DFT results

(101̄0) trigonal Bi1 Ga1 O6 Te1 surface [P312, no. 149], outermost layer BiO₂, subsurface Te, from the bulk band edges; DFT-HSE06; ionisation energy 6.33 eV
orthorhombic SrZnO₂ (strontium zinc oxide) [Pnma, no. 62], (102) surface, outermost layer O, subsurface ZnO, Zn and O, from the bulk band edges; DFT-HSE06; ionisation energy 6.27 eV